Computed values

α-germanium, selenium on a lattice site, charge +1, 1 unpaired electron by GGA-PBEsol (remark: from a small supercell, whose images affect the defect strongly; the host's gap nearly or wholly closes in this functional; sensitive to a small gap between the defect's levels) => on-site force constant of Se (softest direction) 5.5 eV/Å², on-site force constant of Se (intermediate direction) 5.5 eV/Å², on-site force constant of Se (stiffest direction) 6.1 eV/Å²
clean Si(100)-p(2×2) (buckled dimers) + 13.5 F/nm², one impact of a neutral 25 eV Ar atom, incident along the normal, aimed at a point 0.1 Å from the highest Si atom, on a line that passes 1.30 Å from F 0.8 Å above the top and 1.50 Å from F 0.6 Å above the top, slab at 0 K, depths below the host's highest atom, negative above it by r²SCAN molecular dynamics (remark: one trajectory, not a mean) => kinetic energy of the slab (at 1.2 fs) 0.00 eV, kinetic energy of the slab (at 7.1 fs) 0.00 eV, kinetic energy of the slab (at 13.1 fs) 0.05 eV, kinetic energy of the slab (at 19.6 fs) 1.56 eV, kinetic energy of the slab (at 24.7 fs) 6.74 eV, kinetic energy of the slab (at 36.4 fs) 11.52 eV
a-Si3N4 with 4.3 NH2/nm² and 4.3 NH/nm², reaction Ru(tmm)(CO)3 → Ru(tmm)(CO)2* + CO (Ru(tmm)(CO)3 = tricarbonyl(trimethylenemethane)ruthenium) at a full inhibitor layer of hexafluoroacetylacetone (enol) (bound by Hhfac + NH2* → C5HO2F6* + NH3; 1.7 per nm²), less one molecule per cell,, 1.16 nm² cell by HSE06-D3(BJ)//r²SCAN+rVV10 (remark: not checked against measurements; its edge-sharing tetrahedra may be unusually reactive; one patch of a glass that a learned potential made; the slab has a lower form) => reaction energy (from the separated reactants to the adsorbed products) 0.36 eV, reaction energy (from the separated reactants to the separated products) 0.61 eV
ZrSi in Cmcm, randomly placed Si atoms on Zr sites, 6.2 per 100 lattice sites, or 12% of the Zr sites by GGA-PBEsol (remark: many defects may have changed form on relaxing; not fully relaxed) => shortest distance from Zr to the nearest Zr 3.25 Å, shortest distance from Zr to the nearest Si 2.65 Å, shortest distance from Si to the nearest Si 2.27 Å